Calculated properties

Within r2SCAN, the Ti-F pair (Ti on Ru's site and F off-centre on a vacant Ru site) in Ru (space group P63/mmc) (96-site supercell, 3.58 Å apart, on lattice sites 4.27 Å apart, sharing 3 host neighbours, F beside 3 Ru) is found to have a change in the relaxation volume on pairing of 0.0 Å³, a largest displacement of a host atom of 0.05 Å, a Bader charge of Ti of 1.42 e, a shortest Ti-Ru distance of 2.64 Å, a displacement of Ti off the lattice site of 0.03 Å and a Bader charge of F of -0.67 e.
The iron–sulfur complex (Fe_{Ga}–S_{O}) in monoclinic gallia (charge 0, spin 5/2, on the O site with 3 Ga at a mean 1.91 Å and the Ga site with 6 O at a mean 2.00 Å, about C1 symmetry, nucleus: Fe with 5 O at 1.94 to 2.15 Å and 1 S at 2.31 Å, part of the defect and with the most spin) was studied in HSE06 (remark: transition-metal guests' couplings missed their lab check; the orbital term is left out, and may be large), where its principal ⁵⁷Fe hyperfine value (smallest in size) equals -19.6 MHz, its principal ⁵⁷Fe hyperfine value (middle in size) equals -19.7 MHz, its principal ⁵⁷Fe hyperfine value (largest in size) equals -20.8 MHz and its core-polarization part of the isotropic ⁵⁷Fe hyperfine coupling equals -29.4 MHz.
An In atom (with a share of the trapped electrons; neighbours O at 2.17, 2.20, 2.22, 2.24 and 2.32 Å; nearest metal In at 2.78 Å; 3.2 Å from the defect) at interstitial H (charge -1; as a hydroxyl; nearest metals In at 2.4 Å, Ga at 2.5 Å, In at 2.8 Å, In at 2.8 Å and In at 3.2 Å) in amorphous indium gallium zinc oxide with an atomic ratio of In:Ga:Zn = 2:1:1 was studied in r2SCAN (remark: not checked against measurements; a learned potential made the glass; it may ionize in a larger cell; metals trap two of the electrons, and in HSE06 such forms are almost never as stable as charge +1; includes a lasting rearrangement of the glass; without the cell's charged background, about 0.2 eV higher per unit of positive charge; with the core hole its sign may differ), where its initial-state In 1s binding-energy shift (relative to its element's mean in the defect-free film) equals -0.19 eV and its initial-state In 1s binding-energy shift (relative to the same atom without the defect) equals 0.33 eV.
The lithium–magnesium complex (Li_{Zn}–Mg_{Zn}) in monoclinic indium gallium zinc oxide (space group No. 10) (Ga and Zn ordered in rows, charge 0, spin 1/2, about C1 symmetry, nucleus: Zn with 4 O at 1.97 to 2.03 Å, 2.03 Å from the atom with the most spin) was studied in HSE06 (remark: the isotropic part lacks core polarization), where its isotropic ⁶⁷Zn hyperfine coupling a equals -13.9 MHz and its axial ⁶⁷Zn hyperfine coupling b (A∥ = a + 2b) equals -0.75 MHz.
N2 adsorbed on Rh(211) with a precoverage of 9.4 NH nm⁻² (1.07 nm² cell) was studied in RPBE//rev-vdW-DF2 (remark: the same calculation in rev-vdW-DF2 missed its lab check on clean surfaces), where its adsorption energy (negative if bound) equals 0.12 eV and its change in adsorption energy from the clean surface (positive if weaker) equals 0.59 eV.
orthorhombic CaNiIn4 intermetallic (space group No. 63) was studied in r²SCAN+SOC + Boltzmann transport (remark: the same calculation in r2SCAN missed its lab check), where its electron mean free path at 295 K, as ρλ over the phonon-limited resistivity (along a) equals 12.6 nm, its electron mean free path at 295 K, as ρλ over the phonon-limited resistivity (along b) equals 10.1 nm, its electron mean free path at 295 K, as ρλ over the phonon-limited resistivity (along c) equals 10.7 nm, its current-weighted electron mean free path at 295 K (along a) equals 13.3 nm, its current-weighted electron mean free path at 295 K (along b) equals 10.8 nm and its current-weighted electron mean free path at 295 K (along c) equals 11.8 nm.
Within DD-RSH-CAM, a niobium atom occupying a zinc lattice site in cubic magnesium zinc selenide MgZn7Se8 (space group No. 216) (an ordered alloy, on the 4b site with 4 Se neighbours at a mean 2.47 Å) (remark: less sure for a partly filled d or f shell) is found to have a transition level above valence band (+2/+1) of 0.65 eV, a transition level below conduction band (+2/+1) of 2.55 eV, a transition level above valence band (+1/0) of 2.53 eV and a transition level below conduction band (+1/0) of 0.67 eV.
The yttrium–zirconium complex (Y_{Hf}–Zr_{Hf}) in m-hafnium dioxide (charge +1, spin 1, about C1 symmetry, nucleus: Zr with 7 O at 2.00 to 2.27 Å, part of the defect, 3.65 Å from the atom with the most spin) was studied in r²SCAN on HSE06 geometries (remark: the isotropic part lacks core polarization; in a test radical the isotropic part was over 25% off the all-electron value), where its axial ⁹¹Zr hyperfine coupling b (A∥ = a + 2b) equals -0.06 MHz.
vacancy-compensated K-doped Pca2₁ Hf0.5Zr0.5O2, K on 6.25% of cation sites and vacancies on 4.69% of O sites (stress-free, one quasi-random Hf15Zr15K2O61 cell) was studied in r²SCAN+rVV10 (remark: not checked against measurements; a more distorted form of the stress-free polar phase is lower), where its mean optical permittivity equals 4.73.
Within ωB97M-V//ωB97X-D3(BJ), gaseous Ga(Me-amd)2 (name: bis(N,N'-dimethylacetamidinato)gallium) (remark: not checked against measurements) is found to have an adiabatic electron affinity (the anion is rearranged) of 1.36 eV.
The reaction O-GaCl2* + Sb(SiMe3)3 → O-GaCl(Sb(SiMe3)2)* + SiMe3Cl (ligand swap with a co-reactant; following O-H* + GaCl3 → O-GaCl2* + HCl; the grafted Ga is bonded to one O and one OH of the surface) on hydroxylated α-cristobalite SiO2(101) with 4.9 single silanols per nm² (1.63 nm² cell) was studied in ωB97M-V//r²SCAN+rVV10 (remark: not checked against measurements), where its adsorption energy before reaction (negative if bound) equals -1.50 eV, its reaction energy (from the separated reactants to the separated products) equals -0.61 eV, its reaction energy (from the separated reactants to the separated products, at the best site found) equals -1.06 eV, its reaction energy (from the separated reactants to the adsorbed products, before desorption) equals -1.37 eV and its desorption energy of the gaseous product equals 0.76 eV.
Within RPBE ΔSCF on r²SCAN+rVV10 geometries, a C atom (bonded to 3 H and Si, and to Ta of the surface) of intact adsorbed SiMe3(NHSiMe3) on clean Ta(110) (coverage 0.81 per nm²) (remark: its lab check passed, but had no case like this) is found to have a core-level C 1s binding energy (from the Fermi level, calibrated to one measured line) of 284.07 eV.
the H2* + F* → HF* + H* step on the Si-terminated (110) facet of Mo5Si3 was studied in rev-vdW-DF2 (remark: DFT didn't follow the whole path), where its H-H distance in the transition state (breaking bond) equals 0.77 Å, its H-F distance in the transition state (forming bond) equals 1.89 Å, its magnitude of the transition state's imaginary frequency (rigid slab) equals 365 cm-1, its net Bader charge on the adsorbate in the transition state equals -0.69 e and its zero-point correction to the forward barrier equals 0.05 eV.
Within r²SCAN+rVV10, HfO2:Ce (Pca2₁, Ce on 12.5% of cation sites) ((001) film at 0% biaxial strain, one quasi-random Hf28Ce4O64 cell, uniform polarization reversal with oxygen crossing the cation planes, through Pbcm) (remark: this method missed its lab check; real films switch at far lower fields) is found to have an intrinsic coercive field from the path's steepest slope (forward) of 16.2 MV/cm and an intrinsic coercive field from the path's steepest slope (backward) of 16.1 MV/cm.
rock-salt MgO with 4 B for Mg and 2 Mg vacancies per 16 formula units (lowest arrangement found, stress-free, space group Cm, pseudocubic axes a ≤ b ≤ c, single domain at 0 K and fixed strain) was studied in r²SCAN+rVV10 with PBEsol's Born charges and ε∞ (remark: this method missed its lab check; the rock-salt cell is partly reconstructed; r2SCAN+rVV10 misses the rise in permittivity seen in real (Be,Mg)O films), where its mean static permittivity equals 7.40, its static permittivity along a equals 7.29, its static permittivity along b equals 7.29 and its static permittivity along c equals 7.61.
Within HSE06 on r²SCAN geometries, an In atom (with a share of the trapped electrons; neighbours O at 2.16, 2.20, 2.22 and 2.22 Å; nearest metal In at 2.87 Å; 2.96 Å from the defect) at an O vacancy holding one H (charge -1; as H on metal; the missing O was bonded to 1 In and 2 Ga; nearest metals Ga at 1.8 Å, In at 2.1 Å, Ga at 2.4 Å, In at 3.0 Å and Ga at 3.6 Å) in amorphous In-Ga oxide (In:Ga = 1:2) (remark: such values missed their lab check, which had only other elements; a learned potential made the glass; it may ionize in a larger cell; metals trap two of the electrons, and in HSE06 such forms are almost never as stable as charge +1) is found to have a quadrupole coupling C_Q of ¹¹⁵In of 223 MHz and a field-gradient asymmetry η of 0.42.
Interstitial Ru in the core of the full 60° dislocation of cubic elemental silicon (space group No. 227) (Burgers vector 1/2⟨110⟩, line along ⟨110⟩, glide plane (111), core structure: glide set, with a 5/7 ring and its core atoms paired along the line, one defect per 15.4 Å of line) was studied in r2SCAN, where its distance from Ru to its nearest atom (at the core, charge 0) equals 2.23 Å, its Löwdin charge of Ru (at the core, charge 0) equals 0.13 e, its distance of its best site from the core's centre (charge 0) equals 1.4 Å and its excess Voronoi volume of its best site in the clean core (charge 0) equals -0.6 %.
SiH2CH3 on Ni/Si-terminated NiSi(111) with 2.6 preadsorbed PF3 per nm² (1.16 nm² cell) was studied in RPBE//rev-vdW-DF2 (remark: the same calculation in rev-vdW-DF2 missed its lab check on clean surfaces; the layer rearranges into a higher form than its reference, and a lower one may exist), where its formation energy (against CH4(g), SiH4(g) and H2(g)) equals 0.36 eV and its change in adsorption energy from the clean surface (positive if weaker) equals 0.51 eV.
A Zn atom (bonded to 5 O; 3.64 Å from the defect) at interstitial H (charge -1; as H on metal; nearest metals Zn at 1.6 Å, Zn at 1.7 Å, Zn at 2.7 Å, In at 2.9 Å and Zn at 3.2 Å) in amorphous In-Zn oxide (In:Zn = 1:3) was studied in r2SCAN (remark: not checked against measurements; a learned potential made the glass; usually not the lowest form at this charge; includes a lasting rearrangement of the glass; without the cell's charged background, about 0.2 eV higher per unit of positive charge; with the core hole its sign may differ), where its initial-state Zn 1s binding-energy shift (relative to its element's mean in the defect-free film) equals 0.07 eV and its initial-state Zn 1s binding-energy shift (relative to the same atom without the defect) equals 0.03 eV.
Within r²SCAN ΔSCF on HSE06 geometries, a Si atom (bonded to 3 O at 1.61 to 1.65 Å and 1 Si at 2.38 Å; 1.4 Å from the defect's centre; 5.1 Å into the amorphous SiO2 from the interface) at an O vacancy (charge 0; 5.7 Å into the amorphous SiO2 from the interface) in a stack of orthorhombic Hf0.5Zr0.5O2(100) on amorphous SiO2 (remark: atoms' shifts narrowly missed their lab check; one small model of the interface; the alloy is an ordered stand-in; the frozen core made Si's shifts 12% too large in test molecules) is found to have a core-level Si 2p binding-energy shift (relative to the same atom without the defect) of -0.84 eV.
Within r²SCAN-D4/SMD//B3LYP-D4, the Ta–O bond-breaking reaction of TaO(OH)2-OTaO(OH)2 (Ta2O5 cluster model) in water with NH2OH as the O-nucleophile (3 further explicit waters, etchant at 1 mol/L, a path on which the metal first binds the new group) (remark: this method missed its lab check; includes the metal's uptake of water; the metal may hold too few waters; forms with a further bridge, which can be much lower, were left out) is found to have a Gibbs energy of the product complex relative to the separated reactants (25 °C) of -59.4 kJ/mol.
the reaction SiCl4* → SiCl3* + Cl* on Si-terminated ZrSi2(021) (axes c < a < b) was studied in harmonic transition-state theory on r²SCAN+rVV10//rev-vdW-DF2 (remark: the same calculation in rev-vdW-DF2 missed its lab check on barriers; DFT didn't follow the whole path), where its log10 of the forward rate constant in s⁻¹ (200 °C) equals 8.5, its log10 of the forward rate constant in s⁻¹ (300 °C) equals 9.2, its log10 of the forward rate constant in s⁻¹ (400 °C) equals 9.6, its log10 of the backward rate constant in s⁻¹ (300 °C, per site at unit coverages) equals -6.1 and its log10 of the reaction probability per collision from the gas (300 °C) equals -3.6.
vacancy-compensated La-doped Pca2₁ HfO2, La on 6.25% of cation sites and vacancies on 1.56% of O sites ((111) film at +2% biaxial strain, one quasi-random Hf30La2O63 cell, lowest unconstrained path found for polarization reversal in 32 formula units) was studied in r²SCAN+rVV10 (remark: not checked against measurements), where its switching barrier equals 35.7 meV per formula unit.
The nitrogen–oxygen complex (N_{P}–O_{P}) in zinc blende gallium(III) phosphide (space group No. 216) (charge -1, C1 symmetry, local vibrational mode: the 2nd highest of 5) was studied in r2SCAN (remark: the cell may be too small), where its harmonic wavenumber equals 517 cm-1, its harmonic wavenumber (64-site cell, one k-point) equals 525 cm-1 and its harmonic wavenumber (¹⁸O in place of ¹⁶O at the defect's O) equals 490 cm-1.
a Ga dangling bond (backed by two As and one O) near the interface of Al2O3 on cation-terminated In0.5Ga0.5As(001) (0.5 Å into the In0.5Ga0.5As from interface 1, the upper cation-terminated (001) face of In0.5Ga0.5As against Al2O3, total charge 0, reaction: Ga-H + H′2 → Ga-H′ + HH′) was studied in r²SCAN+rVV10 + transition-state theory with a kT/h prefactor (remark: one path at one site in one model; not checked against measurements), where its log10 of the zero-point-corrected forward rate per second (at 125 °C) equals -4.5, its log10 of the zero-point-corrected forward rate per second (at 400 °C) equals 2.8, its log10 of the zero-point-corrected reverse rate per second (at 125 °C) equals -4.0 and its log10 of the zero-point-corrected reverse rate per second (at 400 °C) equals 3.1.
a shorted capacitor of polar (Pca21) Hf0.5Zr0.5O2 (001) on Ti-ended TiN(111) and under RuAl(110) (8 cation planes thick, ordered alloy, rock-salt TiN and CsCl-type RuAl strained to fit the film, abrupt single-domain model, polarization counted from cubic fluorite) was studied in RPBE on r²SCAN+rVV10 geometries (remark: not checked against measurements; such voltages were far off in lab checks, mostly with the wrong sign), where its built-in voltage (top electron barrier minus bottom, at zero displacement field) equals 0.94 V.
Within r²SCAN with HSE06 band edges, a manganese atom occupying an aluminum lattice site in rhombohedral lanthanum aluminum oxide (in the growth that favours it most, with chemical potentials relative to the elements of 0 eV for Mn and -2.87 eV for Al) (remark: not checked against measurements) is found to have a formation energy with Fermi level at valence band top (charge +1) of -2.55 eV, a formation energy with Fermi level at valence band top (charge 0) of 0.57 eV, a formation energy with Fermi level at valence band top (charge -1) of 4.38 eV and a formation energy with Fermi level in mid gap of 0.11 eV.
gaseous NHtBu (name: tert-butylaminyl radical) was studied in binary-encounter-Bethe (BEB) theory on G0W0 levels//ωB97X-D3(BJ) (remark: not checked against measurements), where its electron-impact ionization rate coefficient (Maxwellian electrons, kT = 2 eV) equals 2.1e-16 m³/s, its electron-impact ionization rate coefficient (Maxwellian electrons, kT = 3 eV) equals 2e-15 m³/s, its electron-impact ionization rate coefficient (Maxwellian electrons, kT = 5 eV) equals 1.5e-14 m³/s and its electron-impact ionization rate coefficient (Maxwellian electrons, kT = 10 eV) equals 8.8e-14 m³/s.
Within RPBE//r²SCAN+rVV10, the reaction 1/2 F2(g) → F(surface) on F-covered Pd(111) at a coverage of 7.6 F atoms/nm², starting from the clean surface (0.79 nm² cell) (remark: r2SCAN+rVV10 missed its lab check; a rebuilt layer, which a real surface needn't reach; its electronic state is in doubt; r2SCAN+rVV10's magnetism here may be an artefact) is found to have a mean reaction energy (from zero up to this coverage) of -1.75 eV and a mean reaction energy (from 5.1 per nm² up to this coverage) of -1.76 eV.
Within r2SCAN, diffusion of silicon-site tellurium via silicon vacancies in β-carborundum (path: the lowest for long-range travel, charge +1) (remark: a rival form or path lies close; not checked against measurements) is found to have a lowest principal value of the saddle's elastic dipole less the ground state's orientation average (positive if it expands the crystal) of 5.5 eV, a middle principal value of the saddle's elastic dipole less the ground state's orientation average (positive if it expands the crystal) of 20.8 eV and a highest principal value of the saddle's elastic dipole less the ground state's orientation average (positive if it expands the crystal) of 27.2 eV.
The reaction Ge-S + HCl → Ge-Cl + H-S of one molecule with one Ge-S bond in a-GeS2 (at one 2.21 Å bond picked as typical, with the attacked Ge bonded to 4 S, and the leaving S to 2 Ge at an angle of 98° to the bond) was studied in r²SCAN+rVV10 (remark: this method missed its lab check on reaction energies; a learned potential made the glass; other bonds change too), where its free energy of reaction (each gas at 1 bar, 25 °C) equals 0.53 eV, its free energy of reaction (each gas at 1 bar, 400 °C) equals 1.08 eV and its free energy of reaction (each gas at 1 bar, 900 °C) equals 1.76 eV.
HBr on the fully Ge–H terminated Ge(111) surface (coverage 0.80 per nm², intact) was studied in r²SCAN+rVV10, where its deformation energy of the surface equals 0.01 eV, its deformation energy of the adsorbate equals 0.00 eV, its interaction energy of the deformed adsorbate and surface equals -0.15 eV, its nonlocal dispersion term of the adsorption energy equals -0.09 eV, its zero-point energy change on adsorption equals 0.02 eV and its highest harmonic wavenumber of the adsorbate equals 2432 cm-1.